DFT results

strontium hexafluorogermanate (space group R$\bar{3}$) / DFT-r2SCAN / isochoric specific heat at 298 K: 0.595 J/(g K)
Hg$_{2}$Ni$_{2}$OF$_{6}$ (space group Fd$\bar{3}$m) / r2SCAN+U / net moment: 0.00 μB per atom
ZnMnGa4S8 (space group C2), at 300 K / DFT-r2SCAN / frequency below which heat is carried in 100 nm grains (50%): 59 cm-1 / frequency below which heat is carried in 100 nm grains (90%): 97 cm-1
SrCaMnGaO$_{5}$ (space group C2) / r2SCAN+U and HSE06 / highest polar longitudinal frequency: 770 cm-1
FeTa$_{2}$S$_{6}$ (space group Cm), valence-band holes / r2SCAN + spin-orbit coupling (remark: The undoped crystal's own electrons and holes change the coefficient by 10 μV/K or more up to 10¹⁸ per cm³ at 900 K, and the second set's often at heavier doping and lower temperature too. Those values hang on the gap, and on giving electrons and holes the same relaxation time. r2SCAN usually makes a gap too narrow. HSE06 gives these bands a gap of 1.79 eV) / Seebeck coefficient at 600 K (doping 1e+18 per cm³): 723 μV/K / Seebeck coefficient at 600 K (doping 1e+19 per cm³): 524 μV/K / Seebeck coefficient at 600 K (doping 1e+20 per cm³): 327 μV/K / Seebeck coefficient at 600 K (doping 1e+21 per cm³): 143 μV/K
cadmium monosulfide (space group R3m) / r2SCAN+rVV10 / calculated band gap: 1.57 eV [lab value: CdS (phase not stated): band gap = 2.4 eV (bulk crystal)]
dilithium peroxide (space group Immm), valence-band holes / r2SCAN + spin-orbit coupling / highest power factor over relaxation time (300 K): 7.8 ×10¹⁰ W/(m K² s) / highest power factor over relaxation time (600 K): 26 ×10¹⁰ W/(m K² s) / highest power factor over relaxation time (900 K): 48 ×10¹⁰ W/(m K² s)
ordered HgGe$_{0.5}$Si$_{0.5}$As$_{2}$ (space group I$\bar{4}$), electron transport / r2SCAN + spin-orbit coupling (remark: The undoped crystal's own electrons and holes change the coefficient by 10 μV/K or more up to 10¹⁸ per cm³ at 300 K, up to 10¹⁸ at 600 K and up to 10¹⁹ at 900 K, and the second set's often at heavier doping and lower temperature too. Those values hang on the gap, and on giving electrons and holes the same relaxation time. r2SCAN usually makes a gap too narrow) / Seebeck coefficient at 300 K (doping 1e+18 per cm³): -86 μV/K / Seebeck coefficient at 300 K (doping 1e+19 per cm³): -35 μV/K